PtRh [R-3m], (11-20) surface plane, 8.2 Å thick layer by GGA-PBEsol => mean nearest-neighbour distance 2.619 Å, distance between the top and bottom atomic planes of the slab 6.676 Å, shortest interatomic distance d_min 2.570 Å
GaAl2As2P [Cm], (010) surface, 10.0 Å film by MS2 => IP 5.60 eV
CdPbI4 [P2/m] by PBE+D3(BJ) => electron effective mass m* 0.51 m_e
ZnCd3Se2Te2 [P3m1], (11-20) surface plane, 11.1 Å thick layer by GGA-PBE => mean nearest-neighbour distance 2.639 Å, distance between the top and bottom atomic planes of the slab 9.825 Å, shortest interatomic distance d_min 2.398 Å
Ge2C3Si3 [P3m1] by GGA-PBE (remark: doubtful: the cell and its end members may not have kept one structure) => ΔE_mix vs. P3m1 Ge5Si3 and P3m1 C5Si3 79.16 meV/atom
Al5Ni [P2/m], (001) surface plane, 6.6 Å thick layer by EAM (force field) => specific surface energy 1.02 J/m²
sinoite (disilicon dinitride oxide), Ga_Si defect, sublattice concentration 1/12 by MACE-MPA-0 (machine-learned potential) => substitutional energy 2.62 eV
Ge4S2SeTe [Pm], V_Se^{0} defect, 32 atoms per supercell, pure elements as reference by MACE-MPA-0 (machine-learned potential) (remark: doubtful: it includes the strain energy of another functional's geometry) => defect formation enthalpy ΔHf 1.99 eV